DFT results

Task: estimate the r²SCAN result for interstitial Cl in CuAu-I ordered InGaAs2 (P-4m2) (an ordered alloy, in the lowest form on its migration path) (remark: a rival form or path lies close; not checked against measurements).
Answer: V_rel (q = +1, E_F = VBM) 26.9 Å^3 and relaxation volume of the defect with charge +1, electron chemical potential at the CBM 42.2 Å^3